Task: estimate the HSE06@PBE result for the (010) surface plane of gallium niobate (GaNbO4) (Cmmm) (13.4 Å thick layer).
Answer: theoretical minimum vertical band gap 3.845 eV

Task: estimate the DFT (LDA) result for the Rb2Cs2Se3S3 (010) surface (Cm) (11.9 Å thick layer).
Answer: theoretical minimum vertical band gap 0.889 eV